With MACE-MPA-0 (machine-learned potential), we obtain for a neutral Se vacancy in a sheet of Ta2Te2Se (30-atom cell, from the pure elements) a formation energy of 3.01 eV.